Calculated properties

1. substitutional Se on the S site in freestanding 1T-SnS$_{2}$ monolayer: dielectric-dependent range-separated hybrid r2SCAN (remark: the defect holds the carrier little better than the perfect sheet does; a charge is only barely stable; such values missed their lab check) transition level above valence band (+2/0) 0.60 eV, transition level below conduction band (+2/0) 2.99 eV, transition level relative to the vacuum level (+2/0) -7.43 eV
2. Au on Pt's site beside a vacancy of Se in free-standing monolayer 1T-PtSe2: DFT-HSE06 (remark: such values missed their lab check) transition level above valence band (+1/0) 0.46 eV, transition level below conduction band (+1/0) 1.52 eV, transition level relative to the vacuum level (+1/0) -5.68 eV, transition level above valence band (0/-1) 1.20 eV, transition level below conduction band (0/-1) 0.78 eV, transition level relative to the vacuum level (0/-1) -4.93 eV